Relaxed structures from a DFT study of these cases:
- C on Ga's site with added H near the interface of SiO2 on the polar faces of GaN
- C on Ga's site near the interface of SiO2 on the polar faces of GaN

They can include metastable forms and reference structures, such as a clean host or a free molecule. Learned potentials proposed many of the starting structures, and made any amorphous part.

A periodic cell (CGa78H7N75O73Si33), relaxed in r2SCAN:
267
Lattice="11.4786 0 0 -0.4415 11.4701 0 0.483 -0.349 25.1699" pbc="T T T"
N 2.274 8.855 0.423
N 8.441 7.206 0.507
N 4.57 11.121 0.598
N 9.357 4.186 0.71
N 6.23 4.884 0.75
N 3.202 5.74 0.715
N 0.095 6.485 0.719
N 5.393 8.014 0.68
N 1.859 0.467 0.84
N 10.679 9.567 0.826
N 7.696 10.354 0.833
N 10.289 1.19 0.914
N 7.169 1.928 0.905
N 0.99 3.473 0.856
N 4.088 2.736 0.973
Ga 4.046 9.352 1.204
Ga 3.691 0.893 1.341
Ga 7.992 5.439 1.276
Ga 1.859 7.066 1.265
Ga 10.229 7.738 1.258
Ga 7.177 8.55 1.322
Ga 0.999 10.097 1.312
Ga 6.735 0.112 1.388
Ga 8.95 2.432 1.444
Ga 2.74 4.008 1.449
Ga 11.101 4.742 1.367
Ga 4.976 6.206 1.371
Ga 0.539 1.708 1.508
Ga 5.856 3.193 1.54
Ga 9.421 10.89 1.501
N 1.873 7.04 3.248
N 10.217 7.77 3.248
N 4.052 9.324 3.197
N 6.725 0.113 3.346
N 3.643 0.902 3.317
N 11.122 4.72 3.325
N 8.03 5.492 3.271
N 4.963 6.257 3.312
N 7.158 8.532 3.275
N 0.981 10.078 3.268
N 0.551 1.683 3.428
N 8.921 2.431 3.395
N 2.744 3.991 3.383
N 9.371 10.841 3.426
N 5.841 3.194 3.456
Ga 0.094 6.521 3.905
Ga 8.47 7.26 3.946
Ga 5.371 8.06 3.904
Ga 2.308 8.82 3.915
Ga 10.706 9.539 3.941
Ga 4.504 11.087 3.947
Ga 1.884 0.38 3.966
Ga 10.257 1.162 4.031
Ga 7.16 1.889 4.017
Ga 4.05 2.68 4.014
Ga 0.981 3.478 4.009
Ga 9.351 4.231 3.963
Ga 6.283 5.003 4.001
Ga 3.202 5.78 3.97
Ga 7.591 10.299 3.994
N 1.863 0.385 5.916
N 0.996 3.466 5.943
N 9.355 4.216 5.912
N 3.244 5.782 5.933
N 0.098 6.511 5.878
N 8.455 7.265 5.922
N 5.36 8.075 5.861
N 2.287 8.827 5.853
N 10.694 9.546 5.888
N 4.497 11.108 5.886
N 10.252 1.137 5.98
N 7.14 1.891 5.955
N 4.043 2.697 5.963
N 6.272 5.011 5.965
N 7.571 10.272 5.971
Ga 8.905 2.425 6.54
Ga 5.824 3.2 6.55
Ga 11.131 4.717 6.53
Ga 1.887 7.049 6.5
Ga 10.236 7.781 6.521
Ga 6.683 0.1 6.581
Ga 3.621 0.89 6.58
Ga 0.565 1.672 6.565
Ga 2.749 4.018 6.59
Ga 8.049 5.478 6.587
Ga 4.995 6.344 6.606
Ga 7.082 8.487 6.593
Ga 4.037 9.341 6.586
Ga 0.965 10.08 6.555
Ga 9.357 10.788 6.551
N 1.923 7.047 8.419
N 3.977 9.38 8.447
N 6.671 0.073 8.539
N 3.6 0.935 8.532
N 0.556 1.686 8.521
N 8.88 2.399 8.467
N 5.824 3.198 8.496
N 2.769 4.102 8.544
N 11.139 4.689 8.471
N 8.076 5.428 8.546
N 10.229 7.772 8.479
N 0.9 10.113 8.511
N 9.31 10.733 8.504
N 6.967 8.295 8.635
N 5.207 6.477 8.661
Ga 10.22 1.117 9.003
Ga 0.161 6.5 8.973
Ga 7.124 1.871 9.132
Ga 4.029 2.738 9.094
Ga 9.397 4.141 9.136
Ga 2.311 8.844 9.083
Ga 1.854 0.393 9.18
Ga 1.003 3.476 9.193
Ga 6.338 4.902 9.211
Ga 3.275 5.908 9.249
Ga 8.547 7.172 9.213
Ga 10.686 9.522 9.195
Ga 7.53 10.252 9.171
Ga 4.433 11.024 9.172
C 5.92 7.559 9.37
N 5.861 7.659 10.672
N 0.168 6.464 10.834
N 10.203 1.144 10.883
N 3.973 2.779 10.99
N 2.153 8.834 10.96
N 7.103 1.837 11.075
N 9.368 4.123 11.079
N 7.673 10.318 11.091
N 1.852 0.42 11.23
N 0.938 3.436 11.22
N 6.361 4.726 11.19
N 3.254 5.892 11.165
N 8.561 7.179 11.177
N 4.398 11.084 11.172
N 10.693 9.46 11.276
H 5.632 5.365 11.486
Ga 11.106 4.792 11.606
Ga 6.676 0.051 11.693
Ga 3.657 1.036 11.677
Ga 0.401 1.589 11.681
Ga 8.88 2.34 11.668
Ga 1.77 7.074 11.71
Ga 10.353 7.555 11.681
Ga 9.467 10.889 11.666
Ga 5.725 2.973 11.768
Ga 2.765 4.088 11.835
Ga 8.078 5.382 11.799
Ga 7.305 8.547 11.757
Ga 0.992 10.07 11.822
Ga 3.718 9.414 11.975
Ga 4.468 7.154 12.185
O 10.659 5.996 13.064
O 11.015 0.313 13.162
H 1.617 7.071 13.243
O 4.925 2.033 13.255
O 8.97 1.948 13.439
H 2.73 4.011 13.357
O 2.041 9.856 13.402
O 6.688 -0.141 13.459
O 8.217 5.26 13.588
O 7.312 8.873 13.567
O 4.831 6.419 13.836
Si 9.867 0.876 14.237
Si 9.645 5.535 14.262
Si 7.099 10.3 14.34
O 8.572 11.008 14.65
Si 5.035 2.403 14.85
O 6.114 3.634 14.913
Si 2.518 9.524 14.939
O 10.194 4.206 14.974
O 3.162 8.054 15.074
O 3.657 10.648 15.115
Si 3.98 6.659 15.202
O 9.669 6.793 15.286
O 3.577 2.866 15.378
O 2.887 5.449 15.364
O 10.606 1.625 15.47
O 1.041 3.443 15.68
O 6.21 10.203 15.706
O 5.56 1.202 15.794
Si 10.949 3.151 15.934
Si 2.549 3.976 15.951
O 7.426 5.807 16.067
O 1.379 9.657 16.068
Si 4.893 11.083 16.057
Si 6.838 4.281 16.209
Si 8.57 6.917 16.456
O 4.858 6.751 16.595
O 8.212 8.492 16.649
O 7.971 3.262 16.739
O 10.466 9.918 16.892
O 5.692 4.402 17.356
Si 0.503 9.629 17.421
O 10.429 3.313 17.477
O 2.666 4.068 17.538
Si 8.994 9.633 17.513
O 4.431 10.798 17.575
O 8.064 10.943 17.731
Si 5.335 5.892 17.909
O 9.179 6.462 17.884
Si 8.905 3.178 18.071
O 0.593 8.2 18.216
O 1.011 10.806 18.436
O 6.667 6.394 18.732
O 8.683 1.797 18.861
Si 2.776 4.858 18.925
O 4.113 5.783 18.953
O 9.341 9.138 19.022
Si 4.962 -0.15 19.103
Si 8.059 0.323 19.06
O 8.451 4.345 19.111
O 1.497 5.828 19.14
Si 8.211 5.951 19.085
O 6.478 0.369 19.292
O 4.02 1.159 19.294
Si 1.037 7.33 19.529
Si 1.25 -0.147 19.974
O 2.897 3.667 19.989
O 4.102 10.055 20.053
O 1.655 1.4 20.225
O 2.317 8.067 20.181
Si 3.132 2.102 20.288
Si 9.478 10.071 20.351
O 8.209 11.062 20.386
O 10.749 11.06 20.357
O 8.668 6.608 20.478
O 11.285 7.16 20.598
Si 2.907 9.378 20.93
O 1.72 10.474 20.998
Si 9.841 7.361 21.304
O 9.568 8.948 21.492
O 3.944 2.186 21.678
O 5.323 0.032 22.346
O 3.229 8.915 22.459
Si 4.818 1.475 22.817
O 9.704 6.754 22.832
O 5.727 8.954 23.4
O 4.905 4.455 23.512
O 1.098 7.646 23.497
O 6.043 2.23 23.576
O 9.751 2.222 23.627
O 8.355 4.42 23.633
O 11.058 4.57 23.551
O 2.313 5.047 23.555
O 6.978 6.562 23.64
O 1.098 1.194 23.724
O 7.777 -0.253 23.791
O 4.277 6.899 23.79
O 8.327 8.63 23.809
Si 2.265 8.702 23.768
O 1.629 10.206 23.849
Ga 5.589 10.693 23.784
O 9.901 10.653 23.82
Ga 0.745 5.896 23.929
Si 8.537 7.043 23.928
O 3.678 1.046 23.959
Ga 6.595 3.999 23.971
Ga 10.836 0.893 24.111
Si 9.777 3.762 24.054
Si 3.765 5.378 24.088
Si 5.734 7.551 24.078
Si 8.434 10.164 24.232
Si 2.289 0.283 24.252
H 7.618 1.552 25.049
H 1.485 3.071 25.002
H 11.098 9.339 24.979
H 4.651 2.424 25.128

A periodic cell (CGa78H7N75O73Si33), relaxed in r2SCAN:
267
Lattice="11.4786 0 0 -0.4415 11.4701 0 0.483 -0.349 25.1699" pbc="T T T"
N 2.29 8.848 0.418
N 8.456 7.199 0.499
N 4.59 11.116 0.588
N 9.373 4.18 0.695
N 6.244 4.875 0.73
N 3.209 5.731 0.7
N 0.107 6.479 0.706
N 5.406 8.009 0.667
N 1.879 0.46 0.844
N 1 3.467 0.847
N 10.701 9.563 0.821
N 7.718 10.359 0.83
N 10.308 1.188 0.904
N 7.19 1.925 0.892
N 4.101 2.725 0.96
Ga 1.869 7.061 1.249
Ga 10.247 7.735 1.246
Ga 4.06 9.35 1.186
Ga 3.711 0.883 1.337
Ga 8.006 5.431 1.256
Ga 4.987 6.194 1.341
Ga 7.198 8.551 1.296
Ga 1.019 10.089 1.311
Ga 6.752 0.113 1.375
Ga 8.969 2.43 1.435
Ga 2.752 3.996 1.431
Ga 11.113 4.739 1.358
Ga 0.556 1.703 1.502
Ga 5.871 3.185 1.518
Ga 9.448 10.889 1.491
N 8.046 5.495 3.247
N 1.883 7.045 3.236
N 10.239 7.776 3.238
N 7.187 8.54 3.244
N 4.07 9.325 3.181
N 6.741 0.122 3.336
N 3.666 0.892 3.322
N 11.134 4.723 3.319
N 4.97 6.246 3.278
N 1.007 10.071 3.275
N 0.571 1.677 3.423
N 8.939 2.436 3.39
N 5.854 3.191 3.433
N 2.753 3.976 3.365
N 9.407 10.845 3.415
Ga 5.399 8.051 3.835
Ga 3.202 5.771 3.931
Ga 0.105 6.524 3.9
Ga 8.492 7.262 3.919
Ga 2.336 8.815 3.91
Ga 10.731 9.539 3.946
Ga 4.531 11.079 3.939
Ga 1.902 0.376 3.963
Ga 10.276 1.168 4.028
Ga 7.176 1.902 4.009
Ga 4.07 2.677 4.001
Ga 0.988 3.475 3.999
Ga 9.361 4.241 3.96
Ga 6.301 4.999 3.964
Ga 7.622 10.315 3.957
N 5.409 8.052 5.77
N 1.885 0.375 5.919
N 7.153 1.921 5.949
N 0.988 3.462 5.934
N 9.352 4.247 5.913
N 6.283 5.013 5.915
N 3.218 5.767 5.882
N 0.105 6.526 5.877
N 8.478 7.281 5.887
N 2.344 8.823 5.876
N 10.737 9.554 5.902
N 7.615 10.317 5.918
N 4.534 11.08 5.908
N 10.27 1.157 5.978
N 4.064 2.686 5.956
Ga 8.923 2.452 6.54
Ga 11.132 4.731 6.529
Ga 4.977 6.319 6.504
Ga 1.889 7.036 6.495
Ga 10.238 7.792 6.537
Ga 7.126 8.535 6.505
Ga 4.127 9.281 6.501
Ga 9.393 10.806 6.547
Ga 6.738 0.129 6.564
Ga 3.646 0.877 6.558
Ga 0.584 1.667 6.569
Ga 5.84 3.233 6.558
Ga 2.746 4 6.557
Ga 8.033 5.514 6.586
Ga 1.013 10.071 6.572
N 1.902 7.039 8.423
N 6.746 0.148 8.52
N 3.669 0.835 8.514
N 0.6 1.655 8.528
N 8.902 2.453 8.466
N 5.819 3.306 8.51
N 2.75 4.046 8.501
N 11.126 4.714 8.471
N 5.05 6.595 8.463
N 10.169 7.801 8.495
N 6.86 8.467 8.467
N 4.338 9.094 8.466
N 9.377 10.759 8.5
N 8.006 5.516 8.55
N 1.056 10.052 8.55
C 5.419 8.042 8.865
Ga 10.236 1.148 9.015
Ga 0.115 6.528 8.997
Ga 7.137 1.975 9.137
Ga 4.049 2.713 9.065
Ga 9.352 4.226 9.131
Ga 2.412 8.75 9.148
Ga 4.577 11.032 9.149
Ga 1.91 0.374 9.23
Ga 0.978 3.469 9.185
Ga 3.247 5.847 9.188
Ga 8.382 7.297 9.214
Ga 10.742 9.525 9.21
Ga 7.581 10.289 9.176
Ga 6.231 5.094 9.258
H 5.429 8.032 9.95
N 10.208 1.168 10.89
N 3.969 2.751 10.945
N 0.209 6.531 10.859
N 7.107 1.956 11.082
N 9.338 4.216 11.064
N 3.256 5.783 11.104
N 2.405 8.8 11.071
N 7.703 10.328 11.108
N 4.524 11.112 11.115
N 0.887 3.431 11.201
N 8.46 7.29 11.183
N 10.784 9.484 11.241
N 1.916 0.399 11.278
N 6.184 4.987 11.263
Ga 11.092 4.849 11.602
Ga 6.784 0.145 11.701
Ga 3.745 1.032 11.723
Ga 0.415 1.563 11.691
Ga 8.908 2.421 11.661
Ga 5.702 3.133 11.722
Ga 10.317 7.597 11.658
Ga 4.14 9.313 11.677
Ga 9.505 10.886 11.683
Ga 2.713 4.013 11.785
Ga 7.995 5.459 11.776
Ga 1.897 7.008 11.768
N 5.446 8.086 11.876
Ga 1.102 10.017 11.893
Ga 7.243 8.622 12.044
Ga 4.905 6.283 12.129
O 10.618 6.054 13.051
O 10.925 0.316 13.188
O 4.882 2.049 13.201
H 2.697 3.978 13.313
H 1.691 6.924 13.278
O 8.982 2.066 13.433
O 6.706 -0.15 13.451
O 8.178 5.322 13.565
O 1.526 9.742 13.63
O 7.701 9.07 13.759
O 4.741 6.088 13.947
Si 9.841 0.991 14.269
Si 9.601 5.597 14.252
Si 7.151 10.428 14.456
Si 4.966 2.435 14.806
O 8.93 -0.194 14.885
O 6.108 3.602 14.877
O 3.216 8.052 14.888
Si 2.418 9.461 14.932
O 10.148 4.285 14.997
O 3.566 10.619 14.962
Si 3.909 6.624 15.212
O 3.527 2.975 15.31
O 9.618 6.848 15.28
O 10.642 1.724 15.459
O 2.72 5.536 15.504
O 5.402 1.199 15.741
O 0.989 3.522 15.744
O 6.125 10.257 15.718
Si 10.903 3.239 15.967
Si 2.498 4.019 16.001
O 7.373 5.836 16.039
Si 4.748 11.076 15.98
Si 6.789 4.305 16.17
O 1.538 9.524 16.277
Si 8.521 6.938 16.452
O 4.774 6.798 16.616
O 7.913 3.293 16.734
O 8.177 8.508 16.694
O 10.504 9.843 16.86
O 5.624 4.433 17.297
O 10.354 3.351 17.504
Si 0.506 9.563 17.494
Si 9.028 9.633 17.507
O 4.241 10.8 17.492
O 2.683 3.99 17.587
O 8.124 10.959 17.71
Si 5.277 5.91 17.896
O 9.124 6.443 17.872
Si 8.826 3.192 18.077
O 0.538 8.142 18.295
O 0.928 10.768 18.514
O 6.614 6.403 18.719
O 8.582 1.805 18.853
Si 4.882 -0.184 19.024
Si 8.018 0.301 19.015
Si 2.76 4.818 18.956
O 4.082 5.761 18.968
O 9.387 9.17 19.025
O 8.368 4.347 19.13
Si 8.152 5.955 19.078
O 6.426 0.262 19.16
O 1.469 5.772 19.174
O 3.999 1.155 19.286
Si 1.012 7.27 19.579
Si 1.2 -0.168 20.044
O 2.876 3.645 20.039
O 4.027 10.038 20.004
O 2.296 8.009 20.228
O 1.651 1.367 20.285
Si 3.123 2.078 20.305
Si 9.442 10.087 20.367
O 8.151 11.053 20.361
O 8.622 6.62 20.466
O 10.697 11.096 20.462
O 11.26 7.11 20.647
Si 2.875 9.349 20.929
O 1.668 10.419 21.042
Si 9.802 7.353 21.298
O 9.522 8.94 21.49
O 3.96 2.163 21.681
O 5.354 0.016 22.324
O 3.242 8.916 22.461
Si 4.84 1.451 22.808
O 9.686 6.741 22.824
O 5.739 8.943 23.385
O 4.915 4.442 23.502
O 11.066 4.566 23.535
O 2.321 5.038 23.54
O 1.109 7.64 23.496
O 6.056 2.214 23.573
O 9.771 2.211 23.615
O 8.365 4.401 23.619
O 6.984 6.55 23.637
O 1.124 1.19 23.728
O 7.795 -0.258 23.785
O 4.285 6.889 23.779
O 8.328 8.625 23.822
Si 2.276 8.695 23.763
O 9.922 10.643 23.817
Ga 5.61 10.681 23.766
Ga 0.753 5.888 23.911
Si 8.538 7.038 23.926
O 1.629 10.194 23.861
O 3.707 1.008 23.955
Si 9.79 3.752 24.038
Ga 6.605 3.985 23.953
Ga 10.859 0.885 24.098
Si 3.772 5.367 24.071
Si 5.741 7.543 24.065
Si 8.454 10.162 24.229
Si 2.309 0.27 24.252
H 7.645 1.547 25.035
H 1.49 3.062 24.993
H 11.128 9.337 24.974
H 4.663 2.404 25.115

A periodic cell (CGa78H7N75O73Si33, charge -1, net moment 1 μB), relaxed in r2SCAN:
267
Lattice="11.4786 0 0 -0.4415 11.4701 0 0.483 -0.349 25.1699" pbc="T T T"
N 2.281 8.883 0.42
N 8.443 7.232 0.511
N 4.582 11.152 0.591
N 9.366 4.212 0.698
N 6.238 4.912 0.737
N 3.21 5.769 0.71
N 0.099 6.511 0.713
N 5.397 8.046 0.68
N 1.871 0.498 0.831
N 0.999 3.503 0.844
N 10.687 9.595 0.819
N 7.707 10.384 0.831
N 10.299 1.215 0.899
N 7.184 1.957 0.89
N 4.101 2.764 0.955
Ga 4.054 9.385 1.201
Ga 3.702 0.924 1.332
Ga 8.001 5.462 1.275
Ga 1.864 7.094 1.258
Ga 10.237 7.766 1.259
Ga 7.186 8.58 1.325
Ga 1.006 10.127 1.305
Ga 6.748 0.144 1.383
Ga 8.965 2.46 1.438
Ga 2.752 4.034 1.439
Ga 11.108 4.77 1.364
Ga 4.987 6.234 1.366
Ga 0.548 1.738 1.496
Ga 5.871 3.22 1.527
Ga 9.434 10.919 1.499
N 1.891 7.075 3.236
N 10.236 7.804 3.245
N 4.073 9.358 3.195
N 6.752 0.149 3.34
N 3.663 0.935 3.303
N 11.139 4.752 3.317
N 8.053 5.522 3.263
N 4.987 6.288 3.304
N 7.181 8.563 3.276
N 0.997 10.11 3.258
N 0.569 1.714 3.41
N 8.946 2.464 3.384
N 5.87 3.225 3.438
N 2.764 4.022 3.369
N 9.394 10.873 3.419
Ga 0.113 6.553 3.902
Ga 5.396 8.091 3.898
Ga 2.322 8.854 3.902
Ga 10.725 9.572 3.949
Ga 4.53 11.128 3.933
Ga 1.901 0.414 3.956
Ga 10.28 1.195 4.033
Ga 7.19 1.928 4.02
Ga 4.081 2.715 3.997
Ga 0.997 3.506 4.001
Ga 9.371 4.261 3.972
Ga 6.311 5.031 3.997
Ga 3.222 5.815 3.957
Ga 8.494 7.286 3.951
Ga 7.62 10.333 3.997
N 2.315 8.87 5.843
N 1.888 0.417 5.896
N 4.091 2.733 5.934
N 1.018 3.496 5.926
N 9.381 4.248 5.917
N 3.272 5.825 5.911
N 0.132 6.551 5.865
N 8.488 7.29 5.921
N 5.394 8.111 5.863
N 10.726 9.582 5.892
N 4.532 11.151 5.875
N 10.285 1.171 5.968
N 7.185 1.933 5.951
N 6.311 5.043 5.952
N 7.611 10.307 5.965
Ga 2.782 4.044 6.546
Ga 11.159 4.759 6.532
Ga 1.913 7.087 6.498
Ga 10.269 7.813 6.536
Ga 4.064 9.385 6.49
Ga 6.734 0.145 6.577
Ga 3.638 0.939 6.553
Ga 0.592 1.7 6.578
Ga 8.955 2.453 6.573
Ga 5.869 3.238 6.565
Ga 8.079 5.506 6.622
Ga 5.034 6.36 6.591
Ga 7.133 8.522 6.595
Ga 0.993 10.123 6.57
Ga 9.397 10.834 6.576
N 1.973 7.101 8.414
N 3.973 9.492 8.411
N 6.74 0.12 8.516
N 3.623 0.969 8.482
N 0.607 1.712 8.514
N 8.956 2.423 8.495
N 5.883 3.238 8.504
N 2.818 4.115 8.466
N 11.173 4.744 8.455
N 10.275 7.804 8.477
N 0.972 10.145 8.519
N 9.374 10.782 8.515
N 8.105 5.46 8.58
N 5.252 6.503 8.617
N 7.014 8.326 8.616
H 4.649 8.835 8.781
Ga 0.204 6.538 9.011
Ga 10.303 1.155 9.118
Ga 4.073 2.768 9.071
Ga 7.197 1.923 9.168
Ga 1.045 3.517 9.157
Ga 9.446 4.173 9.175
Ga 3.291 5.889 9.184
Ga 2.288 8.871 9.177
Ga 10.737 9.557 9.224
Ga 7.602 10.308 9.2
Ga 4.5 11.199 9.179
Ga 1.894 0.439 9.253
Ga 6.365 4.931 9.305
Ga 8.604 7.206 9.253
C 6.001 7.542 9.338
N 5.908 7.645 10.644
N 4.031 2.786 10.943
N 0.269 6.533 10.869
N 10.339 1.155 10.997
N 7.183 1.925 11.1
N 1.01 3.533 11.091
N 9.427 4.155 11.108
N 3.297 5.823 11.064
N 2.38 8.84 11.051
N 7.722 10.344 11.097
N 4.526 11.173 11.08
N 8.605 7.229 11.206
N 10.8 9.478 11.206
N 1.941 0.425 11.257
N 6.281 4.899 11.284
Ga 11.185 4.843 11.61
Ga 6.757 0.124 11.705
Ga 3.75 1.047 11.703
Ga 8.992 2.345 11.749
Ga 5.763 3.069 11.748
Ga 10.427 7.61 11.689
Ga 9.535 10.863 11.732
Ga 2.774 4.051 11.755
Ga 8.088 5.404 11.794
Ga 1.958 7.075 11.76
Ga 7.302 8.596 11.81
Ga 0.551 1.728 11.892
Ga 4.966 6.276 11.896
Ga 4.169 9.31 11.946
Ga 1.11 10.053 11.874
O 10.707 5.987 13.091
O 4.891 2.009 13.195
H 2.813 4.029 13.277
H 1.763 6.865 13.258
O 10.182 11.283 13.396
O 6.62 -0.177 13.451
O 8.876 1.832 13.486
O 8.23 5.27 13.58
O 7.383 8.909 13.617
O 1.415 9.645 13.622
O 4.821 6.355 13.738
Si 9.664 5.507 14.255
Si 9.677 0.723 14.354
Si 6.954 10.275 14.415
Si 4.962 2.35 14.799
O 6.068 3.558 14.879
Si 2.307 9.416 14.925
O 10.139 4.148 14.964
O 3.138 8.024 14.977
O 3.383 10.64 15
O 8.236 11.091 15.04
Si 3.939 6.623 15.078
O 3.514 2.843 15.321
O 2.836 5.415 15.277
O 9.665 6.742 15.31
O 10.548 1.542 15.472
O 5.9 10.041 15.645
O 5.411 1.108 15.727
O 0.978 3.399 15.665
Si 10.888 3.068 15.902
Si 2.483 3.954 15.886
O 7.394 5.742 16.048
Si 4.635 11.001 15.963
Si 6.788 4.221 16.171
O 1.412 9.466 16.267
Si 8.529 6.862 16.439
O 4.809 6.688 16.498
O 8.142 8.432 16.633
O 7.901 3.189 16.712
O 10.403 9.871 16.886
O 5.632 4.352 17.31
O 10.358 3.238 17.456
O 2.61 4.068 17.477
Si 0.41 9.569 17.493
Si 8.914 9.595 17.475
O 4.192 10.764 17.504
O 7.947 10.87 17.72
Si 5.271 5.854 17.829
O 9.121 6.421 17.882
Si 8.834 3.109 18.041
O 0.44 8.169 18.337
O 0.878 10.783 18.49
O 6.597 6.343 18.686
O 8.572 1.735 18.843
Si 2.716 4.832 18.872
O 4.051 5.76 18.887
Si 4.816 -0.19 19.02
Si 7.934 0.262 19.023
O 9.266 9.12 19
O 8.379 4.287 19.078
O 1.434 5.786 19.137
Si 8.136 5.895 19.058
O 6.345 0.294 19.201
O 3.91 1.139 19.253
Si 0.958 7.267 19.578
O 2.82 3.631 19.937
Si 1.133 -0.178 20.024
O 3.967 10.042 20.015
O 2.247 7.996 20.23
O 1.586 1.357 20.296
Si 3.058 2.077 20.27
Si 9.367 10.043 20.333
O 8.075 11.009 20.365
O 10.623 11.058 20.41
O 8.591 6.542 20.465
O 11.224 7.064 20.66
Si 2.814 9.345 20.923
O 1.59 10.399 21.026
Si 9.757 7.312 21.288
O 9.472 8.9 21.459
O 3.92 2.184 21.637
O 5.321 0.046 22.326
O 3.209 8.925 22.451
Si 4.808 1.492 22.78
O 9.65 6.742 22.831
O 5.718 8.981 23.398
O 6.032 2.256 23.534
O 4.9 4.481 23.505
O 11.057 4.594 23.539
O 1.082 7.677 23.511
O 9.76 2.242 23.617
O 8.35 4.423 23.625
O 2.312 5.079 23.554
O 6.965 6.582 23.65
O 1.102 1.217 23.715
O 7.78 -0.228 23.787
O 4.273 6.928 23.79
Si 2.26 8.725 23.768
O 8.316 8.653 23.819
Ga 5.591 10.724 23.77
O 9.903 10.669 23.807
O 3.681 1.071 23.939
Ga 0.738 5.922 23.921
Si 8.519 7.067 23.94
O 1.631 10.232 23.854
Si 9.778 3.782 24.044
Ga 6.589 4.017 23.956
Ga 10.842 0.909 24.097
Si 3.764 5.406 24.085
Si 5.727 7.582 24.08
Si 2.295 0.31 24.244
Si 8.437 10.188 24.23
H 7.641 1.576 25.034
H 1.493 3.105 24.99
H 11.105 9.363 24.972
H 4.663 2.448 25.109
